Simulation summary

According to r²SCAN, Fe$_3$Rh$_2$ (R$\bar{3}$m) has a formation energy of -0.16 eV/atom.
According to r²SCAN, In$_{12}$PdY$_4$ (Im$\bar{3}$m) has a formation energy of -0.53 eV/atom.
At the r²SCAN level, MnSn$_4$ (I4/mmm) shows a formation energy of 0.05 eV/atom.
At the r²SCAN+rVV10 level, Ba$_3$BiIn (C2/m) shows a formation energy of -0.74 eV/atom.
At the r²SCAN+rVV10 level, C$_{20}$H$_{34}$N$_6$NiO$_4$ (P$\bar{1}$) shows a formation energy of -0.24 eV/atom.
At the r²SCAN level, LiNaO$_3$Rh (C2/m) shows a formation energy of -1.49 eV/atom.
According to r²SCAN+U, BaCrF$_7$ (P2$_1$/c) has a formation energy of -2.96 eV/atom.
According to r²SCAN, Al$_4$GeLa$_2$Pd$_3$ (P$\bar{4}$m2) has a formation energy of -0.82 eV/atom.
At the r²SCAN level, Li$_3$Mg$_2$S$_6$U (C2/m) shows a formation energy of -1.64 eV/atom.
At the r²SCAN level, C$_2$Hf$_4$SnTe (P$\bar{6}$m2) shows a formation energy of -0.86 eV/atom.
According to r²SCAN, AlCr$_4$S$_8$ (F$\bar{4}$3m) has a formation energy of -1.03 eV/atom.
According to r²SCAN, BaH$_2$SeSr (Cmcm) has a formation energy of -1.31 eV/atom.
At the r²SCAN level, Sc4Rh2Pt (R-3m) shows a formation energy of -0.98 eV/atom.
At the r²SCAN level, Fe$_2$Rh$_3$Sr (P6/mmm) shows a formation energy of -0.15 eV/atom.
According to r²SCAN, AgScSeS (R3m) has a formation energy of -1.36 eV/atom.
According to r²SCAN, BeSe$_2$Zn (Pmn2$_1$) has a formation energy of -0.86 eV/atom.